Relaxed structures from a DFT study of these cases:
- a 2-atom Al cluster on bare TiC(100)
- a single Al adatom on bare TiC(100)
- a 3-atom Al cluster on bare TiC(100)
- a 4-atom Al cluster on bare TiC(100)
- a 5-atom Al cluster on bare TiC(100)
- a 6-atom Al cluster on bare TiC(100)

They can include metastable forms and reference structures, such as a clean host or a free molecule. Learned potentials proposed many of the starting structures, and made any amorphous part.

A slab (AlC52Ti52), relaxed in r2SCAN+rVV10 with the first 52 atoms held:
105
Lattice="11.0156 0 0 0 11.0156 0 0 0 25" pbc="T T F"
C 0 0 2
Ti 2.118 0.424 2
C 4.237 0.847 2
Ti 6.355 1.271 2
C 8.474 1.695 2
Ti 10.592 2.118 2
C 1.695 2.542 2
Ti 3.813 2.966 2
C 5.932 3.389 2
Ti 8.05 3.813 2
C 10.168 4.237 2
Ti 1.271 4.66 2
C 3.389 5.084 2
Ti 5.508 5.508 2
C 7.626 5.932 2
Ti 9.745 6.355 2
C 0.847 6.779 2
Ti 2.966 7.202 2
C 5.084 7.626 2
Ti 7.202 8.05 2
C 9.321 8.474 2
Ti 0.424 8.897 2
C 2.542 9.321 2
Ti 4.66 9.745 2
C 6.779 10.168 2
Ti 8.897 10.592 2
Ti 0 0 4.16
C 2.118 0.424 4.16
Ti 4.237 0.847 4.16
C 6.355 1.271 4.16
Ti 8.474 1.695 4.16
C 10.592 2.118 4.16
Ti 1.695 2.542 4.16
C 3.813 2.966 4.16
Ti 5.932 3.389 4.16
C 8.05 3.813 4.16
Ti 10.168 4.237 4.16
C 1.271 4.66 4.16
Ti 3.389 5.084 4.16
C 5.508 5.508 4.16
Ti 7.626 5.932 4.16
C 9.745 6.355 4.16
Ti 0.847 6.779 4.16
C 2.966 7.202 4.16
Ti 5.084 7.626 4.16
C 7.202 8.05 4.16
Ti 9.321 8.474 4.16
C 0.424 8.897 4.16
Ti 2.542 9.321 4.16
C 4.66 9.745 4.16
Ti 6.779 10.168 4.16
C 8.897 10.592 4.16
C -0.001 0 6.319
Ti 2.117 0.429 6.294
C 4.237 0.849 6.32
Ti 6.357 1.272 6.296
C 8.474 1.695 6.317
Ti 10.591 2.117 6.296
C 1.695 2.54 6.32
Ti 3.815 2.961 6.294
C 5.932 3.389 6.319
Ti 8.051 3.812 6.296
C 10.168 4.236 6.319
Ti 1.271 4.658 6.3
C 3.389 5.088 6.331
Ti 5.51 5.508 6.3
C 7.628 5.932 6.32
Ti 9.74 6.354 6.294
C 0.851 6.779 6.331
Ti 2.966 7.202 6.288
C 5.08 7.626 6.331
Ti 7.207 8.052 6.294
C 9.319 8.473 6.32
Ti 0.421 8.897 6.3
C 2.543 9.317 6.331
Ti 4.661 9.747 6.3
C 6.779 10.169 6.319
Ti 8.896 10.593 6.296
Ti 11.009 0.004 8.396
Ti 4.241 0.853 8.399
Ti 8.474 1.695 8.398
Ti 1.691 2.537 8.399
Ti 5.938 3.386 8.396
Ti 10.165 4.23 8.396
Ti 3.396 5.049 8.396
Ti 7.631 5.928 8.399
Ti 0.813 6.772 8.396
Ti 5.119 7.633 8.396
Ti 9.316 8.477 8.399
Ti 2.535 9.356 8.396
Ti 6.782 10.175 8.396
C 2.118 0.423 8.499
C 6.358 1.272 8.499
C 10.589 2.117 8.499
C 3.813 2.966 8.499
C 8.051 3.811 8.499
C 1.262 4.647 8.496
C 5.521 5.498 8.496
C 9.745 6.355 8.499
C 7.202 8.05 8.499
C 0.41 8.907 8.496
C 4.67 9.758 8.496
C 8.896 10.595 8.499
C 2.966 7.202 8.603
Al 2.966 7.202 10.587

A slab (AlC52Ti52), relaxed in RPBE with the first 52 atoms held:
105
Lattice="11.0156 0 0 0 11.0156 0 0 0 25" pbc="T T F"
C 0 0 2
Ti 2.118 0.424 2
C 4.237 0.847 2
Ti 6.355 1.271 2
C 8.474 1.695 2
Ti 10.592 2.118 2
C 1.695 2.542 2
Ti 3.813 2.966 2
C 5.932 3.389 2
Ti 8.05 3.813 2
C 10.168 4.237 2
Ti 1.271 4.66 2
C 3.389 5.084 2
Ti 5.508 5.508 2
C 7.626 5.932 2
Ti 9.745 6.355 2
C 0.847 6.779 2
Ti 2.966 7.202 2
C 5.084 7.626 2
Ti 7.202 8.05 2
C 9.321 8.474 2
Ti 0.424 8.897 2
C 2.542 9.321 2
Ti 4.66 9.745 2
C 6.779 10.168 2
Ti 8.897 10.592 2
Ti 0 0 4.16
C 2.118 0.424 4.16
Ti 4.237 0.847 4.16
C 6.355 1.271 4.16
Ti 8.474 1.695 4.16
C 10.592 2.118 4.16
Ti 1.695 2.542 4.16
C 3.813 2.966 4.16
Ti 5.932 3.389 4.16
C 8.05 3.813 4.16
Ti 10.168 4.237 4.16
C 1.271 4.66 4.16
Ti 3.389 5.084 4.16
C 5.508 5.508 4.16
Ti 7.626 5.932 4.16
C 9.745 6.355 4.16
Ti 0.847 6.779 4.16
C 2.966 7.202 4.16
Ti 5.084 7.626 4.16
C 7.202 8.05 4.16
Ti 9.321 8.474 4.16
C 0.424 8.897 4.16
Ti 2.542 9.321 4.16
C 4.66 9.745 4.16
Ti 6.779 10.168 4.16
C 8.897 10.592 4.16
C -0.001 0 6.347
Ti 2.117 0.428 6.32
C 4.237 0.849 6.349
Ti 6.357 1.272 6.321
C 8.474 1.695 6.346
Ti 10.591 2.118 6.321
C 1.695 2.54 6.349
Ti 3.814 2.962 6.32
C 5.932 3.389 6.347
Ti 8.051 3.812 6.321
C 10.168 4.236 6.347
Ti 1.271 4.659 6.326
Ti 5.51 5.508 6.326
C 7.628 5.932 6.349
Ti 9.741 6.354 6.32
Ti 2.966 7.202 6.313
Ti 7.207 8.051 6.32
C 9.319 8.473 6.349
Ti 0.422 8.898 6.326
Ti 4.661 9.746 6.326
C 6.779 10.169 6.347
Ti 8.896 10.593 6.321
C 3.389 5.088 6.361
C 0.851 6.779 6.361
C 5.08 7.625 6.361
C 2.543 9.317 6.361
Ti 11.01 0.004 8.449
Ti 5.937 3.385 8.449
Ti 10.164 4.231 8.449
Ti 6.783 10.174 8.449
Ti 4.24 0.853 8.452
Ti 8.474 1.695 8.452
Ti 1.691 2.537 8.452
Ti 3.395 5.053 8.452
Ti 7.631 5.928 8.452
Ti 0.816 6.773 8.452
Ti 5.115 7.632 8.452
Ti 9.316 8.477 8.452
Ti 2.536 9.352 8.452
C 2.118 0.424 8.571
C 6.358 1.272 8.572
C 10.589 2.117 8.572
C 3.814 2.966 8.571
C 8.051 3.81 8.572
C 1.262 4.646 8.568
C 5.522 5.498 8.568
C 9.745 6.354 8.571
C 7.202 8.051 8.571
C 0.41 8.907 8.568
C 4.67 9.759 8.568
C 8.896 10.595 8.572
C 2.966 7.203 8.693
Al 2.966 7.2 10.719

A slab (AlC52Ti52), relaxed in PBEsol with the first 52 atoms held:
105
Lattice="11.0156 0 0 0 11.0156 0 0 0 25" pbc="T T F"
C 0 0 2
Ti 2.118 0.424 2
C 4.237 0.847 2
Ti 6.355 1.271 2
C 8.474 1.695 2
Ti 10.592 2.118 2
C 1.695 2.542 2
Ti 3.813 2.966 2
C 5.932 3.389 2
Ti 8.05 3.813 2
C 10.168 4.237 2
Ti 1.271 4.66 2
C 3.389 5.084 2
Ti 5.508 5.508 2
C 7.626 5.932 2
Ti 9.745 6.355 2
C 0.847 6.779 2
Ti 2.966 7.202 2
C 5.084 7.626 2
Ti 7.202 8.05 2
C 9.321 8.474 2
Ti 0.424 8.897 2
C 2.542 9.321 2
Ti 4.66 9.745 2
C 6.779 10.168 2
Ti 8.897 10.592 2
Ti 0 0 4.16
C 2.118 0.424 4.16
Ti 4.237 0.847 4.16
C 6.355 1.271 4.16
Ti 8.474 1.695 4.16
C 10.592 2.118 4.16
Ti 1.695 2.542 4.16
C 3.813 2.966 4.16
Ti 5.932 3.389 4.16
C 8.05 3.813 4.16
Ti 10.168 4.237 4.16
C 1.271 4.66 4.16
Ti 3.389 5.084 4.16
C 5.508 5.508 4.16
Ti 7.626 5.932 4.16
C 9.745 6.355 4.16
Ti 0.847 6.779 4.16
C 2.966 7.202 4.16
Ti 5.084 7.626 4.16
C 7.202 8.05 4.16
Ti 9.321 8.474 4.16
C 0.424 8.897 4.16
Ti 2.542 9.321 4.16
C 4.66 9.745 4.16
Ti 6.779 10.168 4.16
C 8.897 10.592 4.16
C -0.001 0 6.294
Ti 2.117 0.427 6.273
C 4.237 0.848 6.295
Ti 6.357 1.272 6.273
C 8.474 1.695 6.292
Ti 10.591 2.118 6.273
C 1.695 2.541 6.295
Ti 3.814 2.962 6.273
C 5.932 3.389 6.294
Ti 8.051 3.812 6.273
C 10.168 4.236 6.294
Ti 1.27 4.658 6.277
C 3.389 5.086 6.304
Ti 5.51 5.507 6.277
C 7.627 5.932 6.295
Ti 9.741 6.354 6.273
C 0.849 6.779 6.304
Ti 2.966 7.202 6.27
C 5.082 7.626 6.304
Ti 7.206 8.051 6.273
C 9.32 8.474 6.295
Ti 0.421 8.898 6.277
C 2.542 9.319 6.304
Ti 4.661 9.747 6.277
C 6.779 10.169 6.294
Ti 8.896 10.593 6.273
Ti 11.011 0.004 8.352
Ti 4.24 0.852 8.354
Ti 8.474 1.695 8.354
Ti 1.692 2.537 8.354
Ti 5.937 3.385 8.352
Ti 10.164 4.232 8.352
Ti 3.395 5.054 8.353
Ti 7.631 5.928 8.354
Ti 0.818 6.773 8.353
Ti 5.114 7.632 8.353
Ti 9.316 8.477 8.354
Ti 2.536 9.351 8.353
Ti 6.783 10.173 8.352
C 2.117 0.426 8.461
C 6.358 1.272 8.462
C 10.589 2.117 8.462
C 3.814 2.964 8.46
C 8.051 3.81 8.462
C 1.262 4.647 8.461
C 5.521 5.499 8.461
C 9.743 6.354 8.46
C 2.966 7.203 8.524
C 7.204 8.051 8.46
C 0.411 8.906 8.461
C 4.67 9.758 8.461
C 8.896 10.595 8.462
Al 2.966 7.202 10.518

A slab (Al2C52Ti52, net moment 0.3 μB), relaxed in r2SCAN+rVV10 with the first 52 atoms held:
106
Lattice="11.0156 0 0 0 11.0156 0 0 0 25" pbc="T T F"
C 0 0 2
Ti 2.118 0.424 2
C 4.237 0.847 2
Ti 6.355 1.271 2
C 8.474 1.695 2
Ti 10.592 2.118 2
C 1.695 2.542 2
Ti 3.813 2.966 2
C 5.932 3.389 2
Ti 8.05 3.813 2
C 10.168 4.237 2
Ti 1.271 4.66 2
C 3.389 5.084 2
Ti 5.508 5.508 2
C 7.626 5.932 2
Ti 9.745 6.355 2
C 0.847 6.779 2
Ti 2.966 7.202 2
C 5.084 7.626 2
Ti 7.202 8.05 2
C 9.321 8.474 2
Ti 0.424 8.897 2
C 2.542 9.321 2
Ti 4.66 9.745 2
C 6.779 10.168 2
Ti 8.897 10.592 2
Ti 0 0 4.16
C 2.118 0.424 4.16
Ti 4.237 0.847 4.16
C 6.355 1.271 4.16
Ti 8.474 1.695 4.16
C 10.592 2.118 4.16
Ti 1.695 2.542 4.16
C 3.813 2.966 4.16
Ti 5.932 3.389 4.16
C 8.05 3.813 4.16
Ti 10.168 4.237 4.16
C 1.271 4.66 4.16
Ti 3.389 5.084 4.16
C 5.508 5.508 4.16
Ti 7.626 5.932 4.16
C 9.745 6.355 4.16
Ti 0.847 6.779 4.16
C 2.966 7.202 4.16
Ti 5.084 7.626 4.16
C 7.202 8.05 4.16
Ti 9.321 8.474 4.16
C 0.424 8.897 4.16
Ti 2.542 9.321 4.16
C 4.66 9.745 4.16
Ti 6.779 10.168 4.16
C 8.897 10.592 4.16
C 11.012 0.001 6.332
Ti 2.12 0.427 6.294
C 4.231 0.851 6.317
Ti 6.351 1.28 6.292
C 8.476 1.695 6.329
Ti 10.593 2.119 6.3
C 1.695 2.542 6.317
Ti 3.81 2.966 6.293
C 5.932 3.388 6.318
Ti 8.05 3.813 6.292
C 10.168 4.238 6.318
Ti 1.274 4.66 6.293
C 3.389 5.084 6.317
Ti 5.506 5.507 6.3
C 7.624 5.931 6.329
Ti 9.749 6.346 6.292
C 0.853 6.776 6.317
Ti 2.964 7.199 6.294
C 5.088 7.625 6.332
Ti 7.2 8.046 6.301
C 9.32 8.472 6.335
Ti 0.43 8.899 6.295
C 2.542 9.321 6.321
Ti 4.654 9.742 6.295
C 6.78 10.17 6.335
Ti 8.9 10.596 6.301
Ti 0.03 0.01 8.413
Ti 4.222 0.86 8.393
Ti 8.47 1.729 8.405
Ti 1.694 2.548 8.396
Ti 5.922 3.392 8.395
Ti 10.178 4.235 8.395
Ti 3.39 5.078 8.396
Ti 7.63 5.898 8.404
Ti 0.862 6.766 8.393
Ti 5.053 7.616 8.412
Ti 9.373 8.423 8.386
Ti 2.542 9.321 8.399
Ti 6.727 10.22 8.386
C 2.114 0.425 8.5
C 6.339 1.281 8.488
C 10.602 2.135 8.492
C 3.809 2.967 8.497
C 8.05 3.813 8.501
C 1.275 4.659 8.497
C 5.497 5.491 8.492
C 9.761 6.345 8.489
C 2.97 7.201 8.5
C 0.434 8.886 8.493
C 4.65 9.755 8.493
C 7.208 8.015 8.571
C 8.892 10.625 8.57
Al 7.163 8.296 10.521
Al 8.928 10.355 10.521

A slab (Al2C52Ti52, net moment 2.4 μB), relaxed in r2SCAN+rVV10 with the first 52 atoms held:
106
Lattice="11.0156 0 0 0 11.0156 0 0 0 25" pbc="T T F"
C 0 0 2
Ti 2.118 0.424 2
C 4.237 0.847 2
Ti 6.355 1.271 2
C 8.474 1.695 2
Ti 10.592 2.118 2
C 1.695 2.542 2
Ti 3.813 2.966 2
C 5.932 3.389 2
Ti 8.05 3.813 2
C 10.168 4.237 2
Ti 1.271 4.66 2
C 3.389 5.084 2
Ti 5.508 5.508 2
C 7.626 5.932 2
Ti 9.745 6.355 2
C 0.847 6.779 2
Ti 2.966 7.202 2
C 5.084 7.626 2
Ti 7.202 8.05 2
C 9.321 8.474 2
Ti 0.424 8.897 2
C 2.542 9.321 2
Ti 4.66 9.745 2
C 6.779 10.168 2
Ti 8.897 10.592 2
Ti 0 0 4.16
C 2.118 0.424 4.16
Ti 4.237 0.847 4.16
C 6.355 1.271 4.16
Ti 8.474 1.695 4.16
C 10.592 2.118 4.16
Ti 1.695 2.542 4.16
C 3.813 2.966 4.16
Ti 5.932 3.389 4.16
C 8.05 3.813 4.16
Ti 10.168 4.237 4.16
C 1.271 4.66 4.16
Ti 3.389 5.084 4.16
C 5.508 5.508 4.16
Ti 7.626 5.932 4.16
C 9.745 6.355 4.16
Ti 0.847 6.779 4.16
C 2.966 7.202 4.16
Ti 5.084 7.626 4.16
C 7.202 8.05 4.16
Ti 9.321 8.474 4.16
C 0.424 8.897 4.16
Ti 2.542 9.321 4.16
C 4.66 9.745 4.16
Ti 6.779 10.168 4.16
C 8.897 10.592 4.16
Ti 2.118 0.424 6.31
C 4.237 0.846 6.332
Ti 6.355 1.271 6.293
C 8.474 1.696 6.332
Ti 10.593 2.118 6.31
C 1.695 2.543 6.334
Ti 3.82 2.969 6.294
C 5.93 3.389 6.318
Ti 8.048 3.815 6.298
C 10.167 4.235 6.33
Ti 1.271 4.667 6.294
C 3.392 5.089 6.316
Ti 5.508 5.511 6.292
C 7.625 5.932 6.316
Ti 9.742 6.357 6.292
C 0.847 6.779 6.318
Ti 2.969 7.201 6.292
C 5.085 7.626 6.316
Ti 7.202 8.047 6.292
C 9.319 8.468 6.316
Ti 0.424 8.891 6.294
C 2.543 9.323 6.33
Ti 4.662 9.743 6.298
C 6.78 10.168 6.318
Ti 8.891 10.589 6.294
C -0.001 11.014 6.334
Ti 4.271 0.85 8.407
Ti 8.439 1.692 8.407
Ti 1.737 2.604 8.4
Ti 5.933 3.4 8.394
Ti 10.157 4.271 8.404
Ti 3.402 5.101 8.393
Ti 7.62 5.932 8.395
Ti 0.847 6.779 8.396
Ti 5.091 7.626 8.395
Ti 9.308 8.457 8.393
Ti 2.553 9.287 8.404
Ti 6.777 10.158 8.394
Ti 10.973 10.954 8.4
C 2.149 0.405 8.544
C 6.355 1.271 8.501
C 10.562 2.137 8.545
C 3.825 2.986 8.492
C 8.033 3.825 8.493
C 1.282 4.679 8.492
C 5.509 5.513 8.496
C 9.741 6.352 8.498
C 2.969 7.206 8.498
C 7.201 8.045 8.496
C 0.413 8.879 8.492
C 4.677 9.732 8.493
C 8.885 10.572 8.492
Al 1.917 0.555 10.476
Al 10.792 1.989 10.477

A slab (Al2C52Ti52), relaxed in RPBE with the first 52 atoms held:
106
Lattice="11.0156 0 0 0 11.0156 0 0 0 25" pbc="T T F"
C 0 0 2
Ti 2.118 0.424 2
C 4.237 0.847 2
Ti 6.355 1.271 2
C 8.474 1.695 2
Ti 10.592 2.118 2
C 1.695 2.542 2
Ti 3.813 2.966 2
C 5.932 3.389 2
Ti 8.05 3.813 2
C 10.168 4.237 2
Ti 1.271 4.66 2
C 3.389 5.084 2
Ti 5.508 5.508 2
C 7.626 5.932 2
Ti 9.745 6.355 2
C 0.847 6.779 2
Ti 2.966 7.202 2
C 5.084 7.626 2
Ti 7.202 8.05 2
C 9.321 8.474 2
Ti 0.424 8.897 2
C 2.542 9.321 2
Ti 4.66 9.745 2
C 6.779 10.168 2
Ti 8.897 10.592 2
Ti 0 0 4.16
C 2.118 0.424 4.16
Ti 4.237 0.847 4.16
C 6.355 1.271 4.16
Ti 8.474 1.695 4.16
C 10.592 2.118 4.16
Ti 1.695 2.542 4.16
C 3.813 2.966 4.16
Ti 5.932 3.389 4.16
C 8.05 3.813 4.16
Ti 10.168 4.237 4.16
C 1.271 4.66 4.16
Ti 3.389 5.084 4.16
C 5.508 5.508 4.16
Ti 7.626 5.932 4.16
C 9.745 6.355 4.16
Ti 0.847 6.779 4.16
C 2.966 7.202 4.16
Ti 5.084 7.626 4.16
C 7.202 8.05 4.16
Ti 9.321 8.474 4.16
C 0.424 8.897 4.16
Ti 2.542 9.321 4.16
C 4.66 9.745 4.16
Ti 6.779 10.168 4.16
C 8.897 10.592 4.16
Ti 2.123 0.421 6.322
Ti 6.355 1.271 6.321
Ti 10.588 2.121 6.322
Ti 3.819 2.967 6.321
C 5.93 3.388 6.347
Ti 8.05 3.813 6.326
Ti 1.269 4.666 6.321
C 3.392 5.088 6.345
Ti 5.508 5.511 6.319
C 7.626 5.932 6.345
Ti 9.742 6.357 6.319
C 0.847 6.779 6.348
Ti 2.968 7.201 6.319
C 5.085 7.626 6.346
Ti 7.202 8.047 6.319
C 9.319 8.47 6.345
Ti 0.425 8.892 6.321
Ti 4.66 9.744 6.326
C 6.78 10.169 6.348
Ti 8.891 10.591 6.321
C 0 0.001 6.367
C 4.235 0.845 6.36
C 8.476 1.697 6.36
C 1.694 2.541 6.367
C 10.166 4.233 6.358
C 2.544 9.324 6.358
Ti 1.729 2.59 8.444
Ti 5.934 3.398 8.449
Ti 3.4 5.099 8.445
Ti 7.621 5.932 8.449
Ti 5.089 7.625 8.449
Ti 9.31 8.459 8.445
Ti 6.777 10.16 8.449
Ti 10.981 10.967 8.444
Ti 4.266 0.852 8.465
Ti 8.444 1.69 8.465
Ti 10.161 4.265 8.462
Ti 0.847 6.779 8.45
Ti 2.549 9.293 8.462
C 6.355 1.271 8.573
C 3.819 2.98 8.56
C 8.034 3.825 8.563
C 1.28 4.672 8.56
C 5.509 5.511 8.569
C 9.743 6.353 8.572
C 2.967 7.204 8.572
C 7.201 8.047 8.569
C 0.415 8.886 8.56
C 4.677 9.733 8.563
C 8.891 10.578 8.56
C 2.135 0.416 8.662
C 10.575 2.126 8.662
Al 2.02 0.46 10.681
Al 10.688 2.084 10.681

A slab (Al2C52Ti52), relaxed in PBEsol with the first 52 atoms held:
106
Lattice="11.0156 0 0 0 11.0156 0 0 0 25" pbc="T T F"
C 0 0 2
Ti 2.118 0.424 2
C 4.237 0.847 2
Ti 6.355 1.271 2
C 8.474 1.695 2
Ti 10.592 2.118 2
C 1.695 2.542 2
Ti 3.813 2.966 2
C 5.932 3.389 2
Ti 8.05 3.813 2
C 10.168 4.237 2
Ti 1.271 4.66 2
C 3.389 5.084 2
Ti 5.508 5.508 2
C 7.626 5.932 2
Ti 9.745 6.355 2
C 0.847 6.779 2
Ti 2.966 7.202 2
C 5.084 7.626 2
Ti 7.202 8.05 2
C 9.321 8.474 2
Ti 0.424 8.897 2
C 2.542 9.321 2
Ti 4.66 9.745 2
C 6.779 10.168 2
Ti 8.897 10.592 2
Ti 0 0 4.16
C 2.118 0.424 4.16
Ti 4.237 0.847 4.16
C 6.355 1.271 4.16
Ti 8.474 1.695 4.16
C 10.592 2.118 4.16
Ti 1.695 2.542 4.16
C 3.813 2.966 4.16
Ti 5.932 3.389 4.16
C 8.05 3.813 4.16
Ti 10.168 4.237 4.16
C 1.271 4.66 4.16
Ti 3.389 5.084 4.16
C 5.508 5.508 4.16
Ti 7.626 5.932 4.16
C 9.745 6.355 4.16
Ti 0.847 6.779 4.16
C 2.966 7.202 4.16
Ti 5.084 7.626 4.16
C 7.202 8.05 4.16
Ti 9.321 8.474 4.16
C 0.424 8.897 4.16
Ti 2.542 9.321 4.16
C 4.66 9.745 4.16
Ti 6.779 10.168 4.16
C 8.897 10.592 4.16
Ti 2.123 0.421 6.276
C 4.236 0.845 6.304
Ti 6.355 1.271 6.273
C 8.474 1.697 6.304
Ti 10.588 2.121 6.276
C 1.697 2.544 6.306
Ti 3.821 2.969 6.271
C 5.931 3.389 6.294
Ti 8.05 3.814 6.277
C 10.167 4.234 6.304
Ti 1.27 4.667 6.272
C 3.392 5.088 6.293
Ti 5.508 5.511 6.272
C 7.626 5.932 6.293
Ti 9.742 6.357 6.272
C 0.847 6.779 6.295
Ti 2.968 7.201 6.272
C 5.084 7.626 6.293
Ti 7.202 8.047 6.272
C 9.319 8.469 6.293
Ti 0.425 8.891 6.272
C 2.544 9.324 6.304
Ti 4.66 9.744 6.277
C 6.779 10.169 6.294
Ti 8.889 10.589 6.271
C 11.014 11.014 6.306
Ti 1.731 2.589 8.342
Ti 3.4 5.098 8.35
Ti 9.311 8.46 8.35
Ti 10.979 10.969 8.342
Ti 4.265 0.853 8.365
Ti 8.445 1.689 8.365
Ti 5.934 3.397 8.353
Ti 10.162 4.263 8.365
Ti 7.622 5.932 8.353
Ti 0.847 6.779 8.356
Ti 5.089 7.625 8.353
Ti 2.548 9.294 8.365
Ti 6.776 10.16 8.353
C 2.136 0.421 8.506
C 6.355 1.271 8.462
C 10.574 2.121 8.506
C 3.822 2.981 8.453
C 8.035 3.824 8.457
C 1.28 4.673 8.455
C 5.51 5.512 8.46
C 9.742 6.354 8.461
C 2.968 7.204 8.461
C 7.201 8.046 8.46
C 0.415 8.884 8.455
C 4.676 9.734 8.457
C 8.888 10.577 8.453
Al 1.985 0.441 10.486
Al 10.724 2.101 10.485

A slab (Al3C52Ti52), relaxed in r2SCAN+rVV10 with the first 52 atoms held:
107
Lattice="11.0156 0 0 0 11.0156 0 0 0 25" pbc="T T F"
C 0 0 2
Ti 2.118 0.424 2
C 4.237 0.847 2
Ti 6.355 1.271 2
C 8.474 1.695 2
Ti 10.592 2.118 2
C 1.695 2.542 2
Ti 3.813 2.966 2
C 5.932 3.389 2
Ti 8.05 3.813 2
C 10.168 4.237 2
Ti 1.271 4.66 2
C 3.389 5.084 2
Ti 5.508 5.508 2
C 7.626 5.932 2
Ti 9.745 6.355 2
C 0.847 6.779 2
Ti 2.966 7.202 2
C 5.084 7.626 2
Ti 7.202 8.05 2
C 9.321 8.474 2
Ti 0.424 8.897 2
C 2.542 9.321 2
Ti 4.66 9.745 2
C 6.779 10.168 2
Ti 8.897 10.592 2
Ti 0 0 4.16
C 2.118 0.424 4.16
Ti 4.237 0.847 4.16
C 6.355 1.271 4.16
Ti 8.474 1.695 4.16
C 10.592 2.118 4.16
Ti 1.695 2.542 4.16
C 3.813 2.966 4.16
Ti 5.932 3.389 4.16
C 8.05 3.813 4.16
Ti 10.168 4.237 4.16
C 1.271 4.66 4.16
Ti 3.389 5.084 4.16
C 5.508 5.508 4.16
Ti 7.626 5.932 4.16
C 9.745 6.355 4.16
Ti 0.847 6.779 4.16
C 2.966 7.202 4.16
Ti 5.084 7.626 4.16
C 7.202 8.05 4.16
Ti 9.321 8.474 4.16
C 0.424 8.897 4.16
Ti 2.542 9.321 4.16
C 4.66 9.745 4.16
Ti 6.779 10.168 4.16
C 8.897 10.592 4.16
C 0.007 0.002 6.327
Ti 2.117 0.423 6.3
C 4.242 0.85 6.335
Ti 6.344 1.271 6.295
C 8.475 1.69 6.313
Ti 10.602 2.123 6.295
C 1.69 2.541 6.335
Ti 3.815 2.968 6.301
C 5.926 3.39 6.334
Ti 8.049 3.816 6.316
C 10.172 4.238 6.332
Ti 1.269 4.662 6.299
C 3.387 5.085 6.319
Ti 5.504 5.511 6.295
C 7.625 5.935 6.326
Ti 9.746 6.358 6.295
C 0.848 6.782 6.317
Ti 2.965 7.204 6.292
C 5.083 7.625 6.317
Ti 7.201 8.047 6.292
C 9.322 8.472 6.315
Ti 0.429 8.894 6.292
C 2.542 9.32 6.317
Ti 4.66 9.743 6.299
C 6.773 10.168 6.327
Ti 8.9 10.579 6.287
Ti 8.484 1.643 8.336
Ti 4.213 0.839 8.412
Ti 1.717 2.551 8.414
Ti 5.899 3.43 8.424
Ti 10.184 4.285 8.42
Ti 3.38 5.097 8.395
Ti 7.619 5.967 8.407
Ti 0.855 6.79 8.396
Ti 5.074 7.626 8.395
Ti 9.327 8.47 8.391
Ti 2.547 9.317 8.396
Ti 6.776 10.13 8.405
Ti 0.015 10.98 8.405
C 2.133 0.414 8.497
C 3.796 2.976 8.501
C 8.046 3.829 8.487
C 1.279 4.682 8.497
C 5.493 5.522 8.493
C 9.752 6.371 8.492
C 2.964 7.207 8.495
C 7.2 8.05 8.495
C 0.428 8.899 8.497
C 4.652 9.73 8.493
C 8.905 10.563 8.473
C 6.344 1.249 8.569
C 10.611 2.106 8.569
Al 6.773 1.516 10.493
Al 10.113 2.188 10.491
Al 8.055 3.78 10.497

A slab (Al3C52Ti52, net moment 1.6 μB), relaxed in r2SCAN+rVV10 with the first 52 atoms held:
107
Lattice="11.0156 0 0 0 11.0156 0 0 0 25" pbc="T T F"
C 0 0 2
Ti 2.118 0.424 2
C 4.237 0.847 2
Ti 6.355 1.271 2
C 8.474 1.695 2
Ti 10.592 2.118 2
C 1.695 2.542 2
Ti 3.813 2.966 2
C 5.932 3.389 2
Ti 8.05 3.813 2
C 10.168 4.237 2
Ti 1.271 4.66 2
C 3.389 5.084 2
Ti 5.508 5.508 2
C 7.626 5.932 2
Ti 9.745 6.355 2
C 0.847 6.779 2
Ti 2.966 7.202 2
C 5.084 7.626 2
Ti 7.202 8.05 2
C 9.321 8.474 2
Ti 0.424 8.897 2
C 2.542 9.321 2
Ti 4.66 9.745 2
C 6.779 10.168 2
Ti 8.897 10.592 2
Ti 0 0 4.16
C 2.118 0.424 4.16
Ti 4.237 0.847 4.16
C 6.355 1.271 4.16
Ti 8.474 1.695 4.16
C 10.592 2.118 4.16
Ti 1.695 2.542 4.16
C 3.813 2.966 4.16
Ti 5.932 3.389 4.16
C 8.05 3.813 4.16
Ti 10.168 4.237 4.16
C 1.271 4.66 4.16
Ti 3.389 5.084 4.16
C 5.508 5.508 4.16
Ti 7.626 5.932 4.16
C 9.745 6.355 4.16
Ti 0.847 6.779 4.16
C 2.966 7.202 4.16
Ti 5.084 7.626 4.16
C 7.202 8.05 4.16
Ti 9.321 8.474 4.16
C 0.424 8.897 4.16
Ti 2.542 9.321 4.16
C 4.66 9.745 4.16
Ti 6.779 10.168 4.16
C 8.897 10.592 4.16
C 11.011 -0.001 6.334
Ti 2.117 0.428 6.316
C 4.241 0.848 6.333
Ti 6.354 1.273 6.299
C 8.472 1.696 6.319
Ti 10.589 2.122 6.295
C 1.693 2.545 6.325
Ti 3.814 2.969 6.294
C 5.933 3.393 6.317
Ti 8.049 3.814 6.292
C 10.167 4.236 6.317
Ti 1.269 4.657 6.292
C 3.39 5.083 6.315
Ti 5.513 5.504 6.291
C 7.627 5.931 6.317
Ti 9.745 6.353 6.299
C 0.842 6.779 6.327
Ti 2.969 7.189 6.287
C 5.091 7.628 6.327
Ti 7.202 8.05 6.301
C 9.326 8.476 6.334
Ti 0.412 8.897 6.295
C 2.543 9.316 6.314
Ti 4.671 9.749 6.293
C 6.774 10.168 6.335
Ti 8.899 10.594 6.302
Ti 2.552 9.271 8.338
Ti 10.983 0.04 8.423
Ti 4.253 0.896 8.42
Ti 8.464 1.708 8.395
Ti 1.687 2.576 8.407
Ti 5.939 3.4 8.396
Ti 10.159 4.237 8.395
Ti 3.395 5.08 8.391
Ti 7.631 5.928 8.395
Ti 0.846 6.741 8.405
Ti 5.098 7.59 8.405
Ti 9.298 8.465 8.413
Ti 6.801 10.176 8.415
C 2.113 0.444 8.486
C 6.363 1.292 8.497
C 10.577 2.133 8.493
C 3.821 2.982 8.492
C 8.048 3.817 8.494
C 1.268 4.661 8.494
C 5.513 5.509 8.497
C 9.736 6.341 8.492
C 2.974 7.174 8.473
C 7.217 8.04 8.497
C 8.88 10.602 8.502
C 0.415 8.876 8.569
C 4.677 9.73 8.573
Al 2.126 0.38 10.498
Al 0.836 9.138 10.502
Al 4.191 9.812 10.502
